Computed values

| compound | space group | case | theory | remark | formation energy [eV] |
|---|---|---|---|---|---|
| SrMgPt₂Sn | #119 | neutral missing Pt atom, 25-atom cell, chemical potentials of the pure elements | rev-vdW-DF2 | doubtful: it includes the strain energy of another functional's geometry | 1.87 |
| CaLa₂Ru | #12 | neutral Ru antisite on the La site (3-fold site), 24-atom cell, chemical potentials of the pure elements | PET-OMat-S (machine-learned potential) | - | 2.11 |
| Ti₆CoGa₂ | #189 | neutral H interstitial, 27-atom cell, chemical potentials of the pure elements | vdW-DF3-opt1 | doubtful: it includes the strain energy of another functional's geometry | -0.80 |
| KPbP | P63mc | neutral K-on-Pb antisite, 24-atom cell, from the pure elements | SevenNet-0 (machine-learned potential) | - | 0.34 |
| CaSn2Sb | P4/mmm | neutral Sn vacancy, 32-atom cell, from the pure elements | HSE06 | doubtful: it includes the strain energy of another functional's geometry | 0.12 |
| Hf₂PtS₃Se₃ | - | neutral missing S atom (site 2 of 3) in a sheet, 27-atom cell, chemical potentials of the pure elements | optB86b-vdW | doubtful: it includes the strain energy of another functional's geometry | 2.00 |
| Hf₂Zr₃N₅ | #139 | neutral missing Hf atom, 50-atom cell, chemical potentials of the pure elements | r2SCAN | - | 1.56 |
| PdSnS₄ | #12 | neutral interstitial S, 36-atom cell, chemical potentials of the pure elements | HSE06+D3(BJ) | doubtful: it includes the strain energy of another functional's geometry | 1.12 |
| Zr₆CoSe₂ | #157 | neutral missing Zr atom (14-fold site), 27-atom cell, chemical potentials of the pure elements | HSE06 | doubtful: it includes the strain energy of another functional's geometry | 2.73 |
| HfGe3O8 | P2/m | neutral O vacancy (site 2 of 4), 48-atom cell, from the pure elements | HSE06 | - | 5.07 |
| Pt₃Pd₁₃ | #38 | neutral Pt antisite on the Pd site (site 7 of 7), Pt-rich environment, 32 atoms per supercell | PET-OMat-S (machine-learned potential) | - | -0.11 |
| In₂Al₄P₅As | #156 | neutral missing P atom (site 5 of 5), 48-atom cell, chemical potentials of the pure elements | r²SCAN+D3(BJ) | doubtful | 2.87 |
| Ba₄BiSe₂ | #141 | neutral missing Se atom, 28-atom cell, chemical potentials of the pure elements | BEEF-vdW | doubtful: it includes the strain energy of another functional's geometry | 4.48 |
| TaNb₄C₅ | #166 | neutral Ta antisite on the Nb site (site 1 of 2), 40-atom cell, chemical potentials of the pure elements | HSE06 | doubtful: it includes the strain energy of another functional's geometry | -0.11 |
| W₃Mo₃Al₂ | #155 | neutral missing W atom, 32-atom cell, chemical potentials of the pure elements | rev-vdW-DF2 | doubtful: it includes the strain energy of another functional's geometry | 3.36 |
| HfNb₂WN₂ | #99 | neutral missing Hf atom, 24-atom cell, chemical potentials of the pure elements | r2SCAN | - | 3.49 |
| SrRh₆As₄ | #187 | neutral C interstitial, 33-atom cell, chemical potentials of the pure elements | HSE06 | doubtful: it includes the strain energy of another functional's geometry | 3.52 |
| V₂TiMoS₈ | #25 | neutral Mo antisite on the vanadium site (site 1 of 2), 24-atom cell, chemical potentials of the pure elements | SevenNet-l3i5 (machine-learned potential) | doubtful: it includes the strain energy of another functional's geometry | 0.08 |
| Sr₂CrNbO₆ | #12 | neutral missing O atom (5-fold site), 30-atom cell, chemical potentials of the pure elements | r²SCAN+rVV10 | not the ground state; doubtful: it includes the strain energy of another functional's geometry | 6.13 |
| SnGe₄SiN₈ | #82 | neutral missing N atom (next to 2 Ge and 1 Si), 28-atom cell, chemical potentials of the pure elements | r2SCAN | - | 3.43 |
| Ba₄Mg₂RhCu | #187 | neutral Rh antisite on the Mg site (next to 3 Rh), 32-atom cell, chemical potentials of the pure elements | PET-OMat-S (machine-learned potential) | - | 0.36 |
| CdHg₂Te₃ | #25 | neutral missing Cd atom, 24-atom cell, chemical potentials of the pure elements | LDA | doubtful: it includes the strain energy of another functional's geometry | 2.45 |
| Si₇C₅ | #6 | neutral missing C atom (site 5 of 5), C-rich environment, 24 atoms per supercell | HSE06 | doubtful: it includes the strain energy of another functional's geometry | 1.76 |
| MgZnO₂ | #25 | neutral missing Zn atom (site 1 of 3), 32-atom cell, chemical potentials of the pure elements | SevenNet-0 (machine-learned potential) | - | 5.68 |
| Mg3Ga13 | Amm2 | neutral Ga vacancy (site 1 of 7), 32-atom cell, Mg-rich | r2SCAN | doubtful | -0.01 |
| Ni₉ZnSi₂ | #123 | neutral Ni antisite on the Si site, 48-atom cell, chemical potentials of the pure elements | PET-OMat-S (machine-learned potential) | - | 2.14 |
| Ag3BiTe4 | C2/m | neutral Ag-on-Te antisite (next to 5 Ag and 1 Bi), 24-atom cell, from the pure elements | HSE06 | doubtful: it includes the strain energy of another functional's geometry | 0.88 |
| Bi2Sb2Se3Te3 | - | neutral Sb-on-Te antisite (6-fold site) in a sheet, 20-atom cell, from the pure elements | HSE06 | - | 1.30 |
| ScRhAu₂ | #123 | neutral Au antisite on the Sc site, 32-atom cell, chemical potentials of the pure elements | r2SCAN | - | 3.17 |
| HfZrV₄ | #216 | neutral missing vanadium atom, 24-atom cell, chemical potentials of the pure elements | HSE06 | doubtful: it includes the strain energy of another functional's geometry | 1.73 |
| Al₄AsSb₃ | #121 | neutral missing Sb atom (site 2 of 3), 32-atom cell, chemical potentials of the pure elements | PET-MAD-S 1.6+D3(BJ) (machine-learned potential) | - | 3.74 |
| Cd2Hg2STe3 | P3m1 | neutral Hg vacancy (next to 3 S and 1 Te), 32-atom cell, from the pure elements | vdW-DF3-opt1 | doubtful: it includes the strain energy of another functional's geometry | 1.41 |